Computed values

We ran r2SCAN+rVV10 on a Cl atom (in Cl2Si; bonded to Si; one of 2 alike) of reacted SiCl4 (split into Cl2Si (on O) and 2 × Cl (on Ga)) on clean (010) surface of β-Ga2O3 (coverage 0.73 per nm²) (remark: the surface is metastable, as it has a lower form; other products may be lower) and found that its d(Cl–Si) is 2.03 Å and its height above the topmost non-hydrogen atom of the adsorbate-free surface is 3.0 Å.
We ran r2SCAN+rVV10 on a Cl atom (bonded to Si, and to Si of the surface) of intact adsorbed SiMe3Cl on bare Si0.5Ge0.5(100) in the p(2×2) buckled-dimer reconstruction (coverage 0.82 per nm²) (remark: one random arrangement of the alloy; at best metastable, as a reacted form is lower) and found that its d(Cl–Si) is 2.16 Å, its Cl–Si(surf) bond length is 2.48 Å and its height above the topmost non-hydrogen atom of the adsorbate-free surface is 1.4 Å.
When a Cl atom (bonded to Si; one of 3 alike) of intact adsorbed Si2Cl6 on surface-hydroxylated m-ZrO2(-111) (4.5 OH_br/nm²) (coverage 0.75 per nm²) is calculated with r2SCAN+rVV10 (remark: partly dissociated, with a bond stretched by over 18%; a bond of the surface opens), the d(Cl–Si) is 2.04 Å and the height above the topmost non-hydrogen atom of the adsorbate-free surface is 4.6 Å.